Simulation summary

B2GP-PLYP-D3(BJ)//ωB97X-D3(BJ) run on gas-phase dissociative ionization e⁻ + Co(MeCp)(CO)2 → Co(CO)2⁺ + MeCp + 2 e⁻ (remark: not checked against measurements) finished: thermochemical threshold Eth(0 K) = 11.61 eV
HSE06 run on w-Al0.75Sc0.25N with 8.33% As on the anion sublattice, stress-free, one quasi-random Al36Sc12N44As4 cell finished: clamped static relative permittivity perpendicular to the c axis = 10.23, ε33^S (static) = 14.35
LDA run on AlN (wurtzite), Lu content 33.3% of cation sites, (0001) film at 0% biaxial strain, one quasi-random Al32Lu16N48 cell (remark: not checked against measurements) finished: lattice constant a = 3.290 angstrom, unit-cell parameter c = 5.052 angstrom
r²SCAN+rVV10 run on NiAl(110) (clean surface), C atom (bonded to 3 H and Si; one of 3 alike) of intact adsorbed SiHMe3, coverage 1.08 per nm² finished: r(C-H) = 1.09 angstrom, r(C-Si) = 1.86 angstrom, vertical distance above the highest heavy atom of the adsorbate-free surface = 3.7 angstrom